First-principles data

Formula & Symmetry & Case & Method & Result \\
\hline
Fe4Rh3Ir & Pmmm & - & r2SCAN & main component V_zz of the EFG tensor at Ir -1.04 ×10²¹ V/m²; EFG asymmetry parameter η at the Ir site 0.95; Ir NQCC (absolute value) 20.6 MHz; highest NQR transition frequency for Ir 11.7 MHz \\
zinc-blende GaAs & F-43m & Ta on Ga's site & HSE06 & (2+/+) double donor level above the valence band 0.14 eV; (2+/+) double donor level below the conduction band 1.21 eV; (+/0) donor level above the valence band 0.56 eV; (+/0) donor level below the conduction band 0.79 eV \\